Computed values

HSE06-D3(BJ)//r2SCAN+rVV10 with a ωB97M-V cluster correction predicts that the reaction O-H* + SiMe3(NHSiMe3) → O-SiMe2(NHSiMe3)* + CH4 (first ligand exchange) on α-cristobalite SiO2(101) surface with 4.9 single silanol groups/nm² (lateral cell size 1.63 nm²) (remark: r2SCAN+rVV10 missed its lab check on barriers) has an activation barrier (from the adsorbed state) of 1.97 eV, a transition-state energy (relative to the separated reactants) of 0.94 eV, a reverse barrier (from the adsorbed products) of 3.39 eV and an overall barrier (largest rise from any state to a later one, desorption included) of 1.97 eV.

HSE06-D3(BJ)//r2SCAN+rVV10 gives the reaction GeH4(g) + Cl* → H* + GeH3Cl(g) (exchange with a surface group; the two bonds swap partners) at a surface Si atom on Cl-covered Si(001)-2×1 (2.36 nm² cell) (remark: not checked against measurements) an activation barrier (from the adsorbed state) of 1.57 eV, a transition-state energy (relative to the separated reactants) of 1.41 eV, a reverse barrier (from the adsorbed products) of 1.23 eV and an overall barrier (largest rise from any state to a later one, desorption included) of 1.57 eV.